Calculated properties

## TaAlCa2O6 (Fm-3m)
RPA@r2SCAN results
formation energy from the elements: -3.3 eV per atom

## MgBa2Se2Cl2 (I4/mmm)
BLYP results
me*: 0.50 m₀

## Ni2YCaAs2 (P-3m1)
PET-OMat-S (machine-learned potential) results
softest optical mode frequency at q = 0 (negative if unstable): 84.68 1/cm

## TiC (P6/mmm)
HSE results
DOS within ~0.2 eV of EF: 0.294 states/eV per atom